Compound, Symmetry, System, Theory, Remark, Result
"AlN(0001), with three F for every four top Al atoms", -, "surface Al atom (bonded to 3 N, and to O of the adsorbate; 1.8 Å below the adsorbate-free surface's top heavy atom; one of 2 alike) beside intact adsorbed MoO2Cl2, coverage 1.00 per nm²", PBEsol ΔSCF on r2SCAN+rVV10 geometries, "its lab check passed, but had no case like this; the slab has an unscreened polarization field; the slab's own field lowers the top's lines by roughly 0.55 eV against the substrate's; a bond of the surface opens", Al 2p3/2 relative binding energy (substrate line set to zero) 0.16 eV
3C-SiC, F-43m, "Mn on Si's site, net spin 2 μB at charge +1 and 3 μB at charge 0", HSE06, "the carrier changes its orbital on the way; from an extrapolated curve; such barriers missed their lab check, and real ones can be far lower", "classical activation energy for electron capture at charge +1, from the CC diagram 0.28 eV"
α-cristobalite SiO2(101) with 4.9 single silanols per nm², -, "band of the bend of OH bonded to Si (mixed with the motion of the slab's own bonds; the lower in wavenumber of 2 such; one mode per cell) at the reacting site after the step Mo(CO)6 → Mo(CO)5* + CO, 1.6 nm² cell", r2SCAN+rVV10, "such values missed their lab check in r2SCAN+rVV10; the product may have lower forms; less sure, as it couples to atoms that were held", harm. freq. 825 1/cm; harmonic frequency ω of the deuterated analog (D for H) 732 1/cm
gas-phase dissociative electron attachment e⁻ + FeCpEt(CO)2 → FeCp(CO)2 + C2H5⁻, -, -, ωB97M-V//ωB97X-D3(BJ), not checked against measurements, thermochemical threshold at 0 K 1.92 eV
TaB2, P6/mmm, "one O atom captured by the B monovacancy, O in 1-fold B coordination", PBEsol on rescaled r2SCAN geometries, "not checked against measurements; the real crystal is probably full of vacancies, unlike this ideal one", "ZPE-uncorrected E_bind(O_i–vacancy) with attraction taken as positive 0.70 eV; Eb(O–vacancy) for interstitial O (positive = bound, incl. r²SCAN ZPE) 0.73 eV"
bilayer of GaSe-type GaInSe2 (Se-Ga-In-Se from the bottom) on ZrSe2 in AbC BccB stacking, -, "site letters run upward, cations lowercase and anions uppercase, layers constrained to equal in-plane lattice constants", r2SCAN+rVV10, not checked against measurements, "highest valence-band energy minus the top-side vacuum energy, at 0.18 of the way from the Γ point to the K point -6.252 eV; projected weight of the highest-energy valence band state on layer 1 from the bottom 19 %; projected weight of the highest-energy valence band state on layer 2 from the bottom 81 %; EC(M) − E_vac,top -5.407 eV; share of the CBM partial charge density in layer 1 from the bottom 99 %; share of the CBM partial charge density in layer 2 from the bottom 1 %"
cubic Y2O3, -, "Ge-on-Y substitution (Ge_Y), yttrium site having 6 oxygen neighbours, mean distance 2.28 Å, excess of spin-up over spin-down worth 0 μB at charge +1 and 1 μB at charge 0", HISS, one charge is never the lowest (negative U); such values missed their lab check, "vertical optical ionization energy, electron to the conduction band, initial charge state 0 4.22 eV"
Sn5Li2, P4/mbm, structure optimized with r2SCAN, HSE06 + Boltzmann transport with a constant mean free path, not checked against measurements, "orbital contribution to the transverse MR ratio (3-axis avg., B·λ = 100 T·nm) 7.7 %; orbital contribution to the transverse MR ratio (3-axis avg., B·λ = 1000 T·nm) 110 %; longitudinal orbital MR (three-axis average, field × mean free path = 100 T nm) 3.8 %; longitudinal orbital MR (three-axis average, field × mean free path = 1000 T nm) 46 %"
amorphous In-Ga oxide (In:Ga = 1:5), -, "O atom (bonded to 3 Ga; 3.20 Å from the defect) at interstitial H (charge -1; as H on metal; nearest metals Ga at 1.6 Å, Ga at 2.3 Å, Ga at 2.4 Å, Ga at 2.9 Å and In at 3.2 Å)", LAK on r2SCAN geometries, such values missed their lab check; a learned potential made the glass; usually not the lowest form at this charge, NQCC C_Q for ¹⁷O 3.77 MHz
Re diffusion along the Σ11 [1-10] symmetric tilt boundary with a (113) boundary plane in fcc Ir, -, -, PBEsol, the same calculation in r2SCAN missed its lab check; not relaxed in its magnetic state, energy of the segregated solute minus that at its most stable site in bulk Ir -0.05 eV
α-Al2O3, R-3c, "Co on Al's site, charge +1, spin 1/2, about C3 symmetry, nucleus: Al with 6 O at 1.84 to 1.98 Å, 2.8 Å from the atom with the most spin, mean of 3 alike", r2SCAN on HSE06 geometries, the isotropic part lacks core polarization, a_iso(²⁷Al) 4.10 MHz; b(²⁷Al) = (A∥ − A_iso)/2 1.16 MHz
a shorted capacitor of polar (Pca21) Hf0.5Zr0.5O2 (001) between O-ended IrO2(100) electrodes, -, "8 cation planes thick, ordered alloy, rutile IrO2 strained to fit the film, abrupt single-domain model, polarization counted from cubic fluorite, with 1/2 N added for each outermost cation at its top interface, polarized toward the top interface", spin-polarized r2SCAN+rVV10 on geometries relaxed without spin, the same calculation in HSE06 missed its lab check, φBn at the interface where P points from the electrode into the film 3.50 eV; electron barrier height for polarization directed toward the interface 2.72 eV; hole Schottky barrier height with polarization pointing away from the interface 1.06 eV; φBp at the interface where P points from the film into the electrode 1.85 eV